formula; space group; case; theory; result
Ga2SeTe3Tl2; Fmm2; -; DFT (PBEsol); "crystal density 7.380 g/cm3; average nearest-neighbour interatomic distance 2.749 Å; a-axis length 6.660 Å; b 11.61 Å; c 11.76 Å; Tl-site bond length averaged over the 10 nearest neighbours 3.455 Å"
Be3Mg2SSe4; R3m; -; PET-OMat-S (machine-learned potential); lowest optical phonon frequency at Γ (imaginary shown as negative) 29.75 cm-1
LiTi2C; R-3m; -; MS0; "near-Fermi-level density of states (DOS, window half-width ≈ 0.2 eV) 0.578 states/eV per atom; mean magnitude of the group velocity on the Fermi surface 2.746 10⁵ m/s; degree of spin polarisation around EF -50.78 %; largest on-site spin moment 0.229 μB"
Ir2Si2Sr; I4/mmm; -3% uniaxial deformation along [100]; DFT (PBEsol); cell volume per atom 17.3 Å³ per atom